Q: What does DFT (r2SCAN) give for NaRa2PuO6 in Fm-3m?
A: The electron effective mass is 30.00 mₑ.

Task: estimate the r2SCAN+rVV10 result for Ca5Sn2Te2 in Cmce.
Answer: electron effective mass 0.87 mₑ

Task: estimate the r2SCAN+U result for AgNiO(AsO4) in P-1.
Answer: electron effective mass 4.70 mₑ

Task: estimate the r2SCAN+rVV10 result for (N2)(AsF5) in P1.
Answer: electron effective mass 1.70 mₑ

Q: What does r2SCAN+U give for SrHgNiF6 in P-31c?
A: The electron effective mass is 0.72 mₑ.

Q: What does r2SCAN+rVV10 give for C14H24LiP in P-1?
A: The electron effective mass is 1.40 mₑ.

Task: estimate the r2SCAN+rVV10 result for Ca2SnBr6 in P-31m.
Answer: electron effective mass 1.70 mₑ

Task: estimate the r2SCAN+U+rVV10 result for RbWBr6 in C2/c.
Answer: electron effective mass 2.80 mₑ